Computed values

According to DFT (PBEsol), SrPbHf2O6(100) (I-42m) (film 8.6 angstroms in thickness) has a surface energy of 1.31 J/m². At the PET-OMAD-S+D3(BJ) (machine-learned potential) level, the (100) surface of Na3VO4 (I-42m) (10.0 Å film) shows a surface energy of 1.02 J/m². According to PET-MAD-S 1.6 (machine-learned potential), α-gallium sesquioxide(0001) (film 9.0 angstroms in thickness) has a surface energy of 1.21 J/m². At the SevenNet-0+D3(BJ) (machine-learned potential) level, rock-salt caesium iodide(001) (film 7.6 angstroms in thickness) shows a surface energy of 0.11 J/m². According to DFT-LDA, the (11-20) surface of MgZnO2 (P3m1) (8.2 Å film) (remark: doubtful: it includes the strain energy of another functional's geometry) has a surface energy of 1.34 J/m². At the PET-MAD-S 1.6 (machine-learned potential) level, Ga3NAs2(100) (Imm2) (film 5.7 angstroms in thickness) shows a surface energy of 0.69 J/m². At the PET-OMat-S (machine-learned potential) level, orthorhombic TiNiSi(100) (Pnma) (film 12.3 angstroms in thickness) shows a surface energy of 2.51 J/m². According to PET-MAD-S 1.6 (machine-learned potential), tetragonal indium(II) telluride(100) (film 8.6 angstroms in thickness) has a surface energy of 0.15 J/m².